First-principles data

[PBEsol] tetragonal VCr₃ (space group P4/mmm), Mo_V, 1 in every 8 substituted: N(E) within ~0.4 eV of EF = 0.614 states/eV per atom
[GAM] HfTi5N5 (space group C2/m): N(E) within ~0.4 eV of EF = 0.487 states/eV per atom
[AM05] orthorhombic Sr₄AlGa₅ (space group Amm2): N(E) within ~0.4 eV of EF = 0.610 states/eV per atom
[HSE06] hexagonal TaCo₃ (space group P6₃/mmc): N(E) within ~0.4 eV of EF = 0.525 states/eV per atom
[optB88-vdW] tetragonal MgNi₂In (space group P4/mmm): N(E) within ~0.4 eV of EF = 0.541 states/eV per atom
[PBEsol] tetragonal ZrWCoSi₂ (space group I4̄m2): N(E) within ~0.4 eV of EF = 0.867 states/eV per atom, DOS spin polarization near EF = -19.41 %, maximum spin magnetic moment on a single atom = 0.865 μ_B
[r²SCAN] triclinic Sc₁₅Mo₃N₁₆F₂ (space group P1), pair in the far arrangement: N(E) within ~0.4 eV of EF = 0.305 states/eV per atom, pair binding energy (negative = bound) = 0.246 eV
[v2-sregTM] orthorhombic IrWO₅ (space group Amm2): N(E) within ~0.4 eV of EF = 0.266 states/eV per atom
[HSE06] orthorhombic CaAu₂Al (space group Pnma), Zn_Al, 1 in every 8 substituted: N(E) within ~0.4 eV of EF = 0.281 states/eV per atom
[SG4] TiRhCu4 (space group F-43m), neutral Ti-on-Rh antisite, 24-atom cell: N(E) within ~0.4 eV of EF = 0.800 states/eV per atom
[HSE06] trigonal magnesium germanide (space group P31m), neutral V_Ge (site 2 of 2), 27-atom host supercell: N(E) within ~0.4 eV of EF = 0.224 states/eV per atom
[r²SCAN] tetragonal Ca₃Mg₂Ag (space group P4/mmm), neutral V_Ca (13-fold site), 24-atom host supercell: N(E) within ~0.4 eV of EF = 0.710 states/eV per atom
[PBEsol] cubic Ni₃Ga₇ (space group Im3̄m): N(E) within ~0.4 eV of EF = 0.261 states/eV per atom
[r²SCAN+rVV10] rhombohedral BaRhZn₂ (space group R3m), Fe_Rh, 1 in every 8 substituted: N(E) within ~0.4 eV of EF = 0.499 states/eV per atom, DOS spin polarization near EF = -4.10 %, total spin magnetic moment of the cell = 2.801 μ_B, maximum spin magnetic moment on a single atom = 2.830 μ_B
[OFR2] hexagonal molybdenum mononitride (space group P6₃/mmc): N(E) within ~0.4 eV of EF = 0.438 states/eV per atom
[r²SCAN] KTiF2Cl2 (space group P4/mmm), neutral K vacancy, 24-atom cell (remark: doubtful: the cells may be in different spin or electronic states, so their differences needn't come from the stated change): N(E) within ~0.4 eV of EF = 0.316 states/eV per atom
[PBEsol] La2Cu6P3 (space group P31m), neutral P-on-Cu antisite (7-fold site), 33-atom cell: N(E) within ~0.4 eV of EF = 0.346 states/eV per atom
[PBEsol] Y5AgCu2 (space group I4/mcm), neutral Cu interstitial, 32-atom cell: N(E) within ~0.4 eV of EF = 1.113 states/eV per atom
[HSE06] tetragonal Ti₈N₄O (space group P4̄m2), neutral V_N (site 3 of 3), 26-atom host supercell: N(E) within ~0.4 eV of EF = 0.438 states/eV per atom
[HISS] tetragonal Y₅PdAl₄ (space group P4/mmm): N(E) within ~0.4 eV of EF = 0.344 states/eV per atom
[r²SCAN] tetragonal Ti₆MoNi (space group I4/mmm): N(E) within ~0.4 eV of EF = 1.307 states/eV per atom
[PBEsol] rhombohedral La₃Ag₂Al₇ (space group R3̄m): N(E) within ~0.4 eV of EF = 0.419 states/eV per atom
[PBEsol] cubic molybdenum monocarbide: N(E) within ~0.4 eV of EF = 0.600 states/eV per atom
[LDA] triclinic La₆Sn₂Te₃S (space group P1̄): N(E) within ~0.4 eV of EF = 0.406 states/eV per atom